* tetragonal CN4Nb2Ti3 [I4mm], neutral missing titanium atom (v_Ti) (site 3 of 3), 50-atom supercell: r2SCAN mean outward shift of the defect site's first shell of neighbours 0.076 Å, largest shift of a host atom 0.147 Å
* La3MnGaSe7 [P63], Cl substituting for Se (site 2 of 3), 1 in 28: PET-OMat-S (machine-learned potential) (remark: not the ground state) substitution energy -0.8 eV